DFT results

When MnCo5Ga4 (P4/mmm, no. 123) is calculated with r2SCAN with spin–orbit coupling, the spin-only magnetisation is 0.48 T. When Ba3Pt4Bi4 (P-1) is calculated with r2SCAN+rVV10, the 6p-projected electron count per Bi site in the occupied bands is 3.7 and the band center ε_6p − E_F of occupied Bi states is -2.98 eV. When SrPd4CuSb2 (R-3m, no. 166) is calculated with r2SCAN, the average QTAIM charge of Sr is 1.42 e, the average QTAIM charge of Pd is -0.52 e, the average QTAIM charge of Cu is 0.27 e and the average QTAIM charge of Sb is 0.19 e. We ran r2SCAN on Hf2Nb2Pd (I4/mmm) and found that its hyperbolic bandwidth is 0.00 eV and its average interband ε₂ between 800 and 2500 nm is 50. When C12H14BrCuN2 (P-1, no. 2) is calculated with r2SCAN+rVV10, the convex hull distance ΔE_hull is 162 meV atom⁻¹, the atomisation energy per atom is 4.76 eV per atom and the ρ is 1.87 g/cm3. We ran r2SCAN on stannite copper cadmium germanium sulfide and found that its electron effective mass for density of states calculations is 0.15 m_0, its conduction band effective density of states N_c at 300 K is 1.4e+18 cm⁻³, its E_CB2 − E_CB1 is 1.40 eV, its hole effective mass is 0.88 m_0, its m_h* (DOS) is 2.2 m_0 and its effective valence band density of states (300 K) is 8.1e+19 cm⁻³. We ran r2SCAN on Zr2Rh5Ge (Pbam, no. 55) and found that its 4p-projected electron count per Ge site in the occupied bands is 2.8 and its band center ε_4p − E_F of occupied Ge states is -4.14 eV. When Cs3Y3HfS8 (R-3m, no. 166) is calculated with r2SCAN+rVV10, the electron eff. mass (ab plane) is 0.49 m_0 and the electron effective mass along the c axis is 0.84 m_0.